Computed values

compound; system; method; remark; (2+/0) defect level below the bottom of the conduction band [eV]; +2/0 defect level depth below the conduction band edge (positive = below EC), after any hop to a lower-energy site in each charge state [eV]; Ec − Et(+2/0), both charges kept at one site [eV]
an O vacancy in amorphous InGaZnO4 (cooled at 270 K/ps); mean over sites; HISS; "a learned potential made the glass; not checked against measurements; some of its traps are shallow in r2SCAN, and may ionise in a larger cell"; 0.19; 0.13; 0.35